Task: estimate the r²SCAN molecular dynamics result for one impact of a neutral 25 eV F atom on bromine-terminated silicon (100) in the 2×1 reconstruction (one Br at each end of every dimer) (normal incidence, impact parameter 0.93 Å to Br (2.1 Å above the top) and 0.70 Å to Si (at the top), slab at 0 K, depths below the host's highest atom, negative above it) (remark: one trajectory, not a mean).
Answer: total kinetic energy of the slab atoms after 0.6 fs 0.00 eV, total kinetic energy of the slab atoms after 4.5 fs 0.00 eV, total kinetic energy of the slab atoms after 8.4 fs 0.00 eV, total kinetic energy of the slab atoms after 12.3 fs 0.01 eV, total kinetic energy of the slab atoms after 16.6 fs 0.88 eV and total kinetic energy of the slab atoms after 21.6 fs 4.55 eV

Q: What does r²SCAN molecular dynamics give for one impact of a neutral 25 eV He atom on bare (0001) surface of β-Si3N4 in a reconstructed form (normal incidence, impact parameters 1.78 Å to N (0.8 Å deep) and 0.46 Å to Si (1.9 Å deep), slab at 0 K, depth measured from the topmost host atom, positive inward) (remark: the pseudopotentials make the closest collision's repulsion too low; one trajectory, not a mean)?
A: The total kinetic energy of the slab atoms after 11.3 fs is 3.94 eV, the total kinetic energy of the slab atoms after 13.9 fs is 4.11 eV, the total kinetic energy of the slab atoms after 21 fs is 3.16 eV, the total kinetic energy of the slab atoms after 28.6 fs is 3.69 eV, the total kinetic energy of the slab atoms after 35.6 fs is 2.99 eV and the total kinetic energy of the slab atoms after 42.5 fs is 3.35 eV.

Task: estimate the r²SCAN molecular dynamics result for one impact of a neutral 25 eV Ar atom on α-quartz SiO2(0001) (9.7 geminal silanols per nm²) with 6.3 OH per nm² replaced by F (incident along the normal, aimed at a point 0.1 Å from the highest Si atom, on a line that passes 1.10 Å from F 0.1 Å above the top and 1.50 Å from O 0.4 Å below the top, slab at 0 K, depths below the host's highest atom, negative above it) (remark: the total energy wasn't well conserved; one trajectory, not a mean).
Answer: total kinetic energy of the slab atoms after 1.2 fs 0.00 eV, total kinetic energy of the slab atoms after 7.1 fs 0.00 eV, total kinetic energy of the slab atoms after 13 fs 0.05 eV, total kinetic energy of the slab atoms after 20.4 fs 2.41 eV, total kinetic energy of the slab atoms after 30.4 fs 11.45 eV and total kinetic energy of the slab atoms after 54.1 fs 9.83 eV

Q: What does r²SCAN molecular dynamics give for one impact of a neutral 5 eV Cl atom on bare W(110) surface (incidence along the surface normal, impact parameter 0.87 Å with respect to first-layer W and 0.84 Å with respect to W at 2.1 Å depth, surface temperature 0 K, depth counted downward from the top host atom) (remark: the total energy wasn't well conserved; one trajectory, not a mean)?
A: The total kinetic energy of the slab atoms after 1.3 fs is 0.00 eV, the total kinetic energy of the slab atoms after 11.4 fs is 0.01 eV, the total kinetic energy of the slab atoms after 20.9 fs is 0.03 eV, the total kinetic energy of the slab atoms after 32.9 fs is 0.30 eV, the total kinetic energy of the slab atoms after 34.9 fs is 0.65 eV and the total kinetic energy of the slab atoms after 46.4 fs is 2.48 eV.

Q: What does r²SCAN molecular dynamics give for one impact of a neutral 50 eV Ar atom on Mo(110) + 0.5 ML O (3-fold hollow, 2×1) (incident along the normal, on a line that passes 0.97 Å from Mo 0.1 Å below the top and 1.70 Å from Mo at the top, slab at 0 K, depths below the host's highest atom, negative above it) (remark: one trajectory, not a mean)?
A: The total kinetic energy of the slab atoms after 151.9 fs is 11.09 eV and the total kinetic energy of the slab atoms after 688.1 fs is 6.73 eV.

Q: What does r²SCAN molecular dynamics give for one impact of a neutral 75 eV Ar atom on fluorinated (-111) surface of monoclinic HfO2 with 18.3 fluorine atoms per square nanometer (impinging along the normal, aimed 0.1 Å from the highest Hf, with the line 0.54 Å from an F atom 1.8 Å over the top and 0.10 Å from an Hf atom in the top level, surface at 0 K, depths below the host's highest atom (above it negative)) (remark: one trajectory, not a mean)?
A: The total kinetic energy of the slab atoms after 154.3 fs is 13.61 eV and the total kinetic energy of the slab atoms after 488.7 fs is 7.71 eV.